Simulation summary

Calculations on tetragonal GaGe$_{2}$Sb (space group I$\bar{4}$2d) (at 3 GPa) with MACE-MPA-0 (machine-learned potential) yield a lowest ω$_{opt}$(Γ) (< 0 if imaginary) of 38.26 cm^-1.

Calculations on triclinic BaK$_{2}$HfSe$_{3}$S (space group P1) with r²SCAN yield a lowest ω$_{opt}$(Γ) (< 0 if imaginary) of 35.16 cm^-1, an average electronic part of the relative permittivity of 4.049 and a long-wavelength index of refraction (isotropic average) of 2.012.

With r²SCAN, we obtain for rhombohedral K$_{3}$TaSeTe$_{3}$ (space group R3m) a lowest ω$_{opt}$(Γ) (< 0 if imaginary) of 46.54 cm^-1.

With HSE, we obtain for cubic TiNbMoIr (space group F$\bar{4}$3m) a lowest ω$_{opt}$(Γ) (< 0 if imaginary) of 187.0 cm^-1.

Calculations on IrSn2 (space group Fm-3m) with r²SCAN yield a lowest ω$_{opt}$(Γ) (< 0 if imaginary) of 143.4 cm^-1.

With HSE, we obtain for orthorhombic AgSbS (space group Pmn2$_{1}$) a lowest ω$_{opt}$(Γ) (< 0 if imaginary) of 33.28 cm^-1.

Calculations on tetragonal MgHfZn (space group P4/nmm) with GGA-PBEsol yield a lowest ω$_{opt}$(Γ) (< 0 if imaginary) of 89.67 cm^-1, a basal-plane resistivity due to electron-phonon scattering at 300 K of 32.63 μΩ·cm, a 300 K lattice-scattering resistivity along c of 63.24 μΩ·cm, a dimensionless electron–phonon coupling λ$_{el}$-ph of 0.660 and an electron mean free path λ (300 K) of 3.654 nm.

With PET-MAD-S 1.6+D3(BJ) (machine-learned potential), we obtain for monoclinic gallium(II) sulfide (space group C2/m) a lowest ω$_{opt}$(Γ) (< 0 if imaginary) of 69.07 cm^-1.

With r²SCAN, we obtain for Rb3KSe2 (space group P-4m2) a lowest ω$_{opt}$(Γ) (< 0 if imaginary) of 52.63 cm^-1, an average lattice thermal conductivity at 300 K of 1.401 W/m-K, a κ$_{ph}$(300 K) perpendicular to the c axis of 1.435 W/m-K, a lattice thermal conductivity κ$_{L}$ along c at 300 K of 1.331 W/m-K and a Tr(κ$_{L}$)/3 at 300 K with zero isotopic mass variance of 1.405 W/m-K.

With GGA-PBEsol, we obtain for monoclinic Sr$_{3}$Al$_{2}$As$_{4}$ (space group C2/c) (at 1.5 GPa) a lowest ω$_{opt}$(Γ) (< 0 if imaginary) of 56.81 cm^-1.

With PET-OMat-S (machine-learned potential), we obtain for monoclinic Ba$_{2}$AuIn$_{3}$ (space group Cm) (at 2 GPa) a lowest ω$_{opt}$(Γ) (< 0 if imaginary) of 48.32 cm^-1.

With r²SCAN, we obtain for monoclinic KCuH$_{2}$ (space group C2/m) (+3% uniaxial strain along [001], other dimensions held) a lowest ω$_{opt}$(Γ) (< 0 if imaginary) of 62.55 cm^-1, an average electronic part of the relative permittivity of 4.063 and a long-wavelength index of refraction (isotropic average) of 2.016.

With GGA-PBEsol, we obtain for BaPdZn2 (space group R-3m) (+1.2% biaxial strain in the (0001) plane) a lowest ω$_{opt}$(Γ) (< 0 if imaginary) of 51.92 cm^-1.

With GGA-PBEsol, we obtain for MoAlO4 (space group Cmmm) a lowest ω$_{opt}$(Γ) (< 0 if imaginary) of 145.2 cm^-1.

Calculations on tetragonal Cu$_{4}$P (space group I4/m) (on the lattice of Cu4As) with r²SCAN yield a lowest ω$_{opt}$(Γ) (< 0 if imaginary) of -47.93 cm^-1.

Calculations on TaNbCo4Al6 (space group I4/mmm) (+0.5% biaxial strain in the (100) plane) with r²SCAN yield a lowest ω$_{opt}$(Γ) (< 0 if imaginary) of 120.0 cm^-1.